DFT-r2SCAN run on Ca2PoF2 [I4/mmm, #139] finished: hole mass (in the ab plane) = 0.29 m_e
r²SCAN+U run on TiV7O12 [P1, #1] finished: hole mass (along b) = 0.96 m_e
r²SCAN+U run on Mn3Cr3Sn2O16 [Cm, #8] finished: hole mass (at 5° from the normal to the bc plane) = 1.7 m_e, hole mass (along b) = 3.0 m_e, hole mass (at 5° from c) = 13 m_e
r²SCAN+rVV10 run on C13H19NO7 [P21] finished: hole mass (along b) = 2.7 m_e, hole mass (along a) = 35 m_e